Simulation summary

1. hexagonal BN, B-on-N antisite defect (BN), at the measured lattice, charge -1, spin 1/2, about C3v symmetry, nucleus: N with 3 B at 1.44 to 1.45 Å, 4.08 Å from the atom with the most spin, mean of 3 alike: HSE06 ¹⁴N A-tensor eigenvalue of smallest magnitude 0.17 MHz, principal component of A(¹⁴N) with the second-largest magnitude 0.18 MHz, largest-magnitude principal component of the nitrogen-14 hyperfine interaction 0.83 MHz, core polarisation term of the ¹⁴N isotropic HFCC -0.14 MHz